Compound & Case & Functional & Remark & Total electron-impact ionization cross section at 8 eV [Å²] & Total electron-impact ionization cross section at 10 eV [Å²] & Total electron-impact ionization cross section at 12 eV [Å²] & Total electron-impact ionization cross section at 15 eV [Å²] & Total electron-impact ionization cross section at 20 eV [Å²] & Total electron-impact ionization cross section at 30 eV [Å²] \\
\hline
gaseous Hf(NEtMe)2 & name: bis(ethylmethylamido)hafnium & binary-encounter-Bethe (BEB) theory on G0W0 levels//ωB97X-D3(BJ) & not checked against measurements & 1.33 & 2.96 & 4.61 & 7.79 & 14.1 & 22.6 \\
gaseous Ru(dmbd)(CO)2 & name: dicarbonyl(2,3-dimethylbutadiene)ruthenium & binary-encounter-Bethe (BEB) theory on G0W0 levels//ωB97X-D3(BJ) & not checked against measurements & 0.00906 & 0.912 & 2.35 & 4.96 & 11.1 & 20.0 \\
gaseous P(SH)2 & name: bis(sulfanyl)phosphorus & binary-encounter-Bethe (BEB) theory on G0W0 levels//ωB97X-D3(BJ) & not checked against measurements & 0.0461 & 0.404 & 1.30 & 3.25 & 6.38 & 10.2 \\
gaseous ZrCl2 & name: zirconium dichloride & binary-encounter-Bethe (BEB) theory on G0W0 levels//ωB97X-D3(BJ) & not checked against measurements & 0.0618 & 0.596 & 1.11 & 3.26 & 6.32 & 9.83 \\
gaseous Bi(SH) & name: (sulfanyl)bismuth & binary-encounter-Bethe (BEB) theory on G0W0 levels//ωB97X-D3(BJ) & not checked against measurements & 0.0330 & 0.732 & 2.00 & 3.85 & 6.24 & 8.89 \\
gaseous CuCp(NH3) & name: ammine(cyclopentadienyl)copper & binary-encounter-Bethe (BEB) theory on G0W0 levels//ωB97X-D3(BJ) & not checked against measurements & 0.376 & 1.22 & 2.16 & 4.38 & 8.14 & 13.9 \\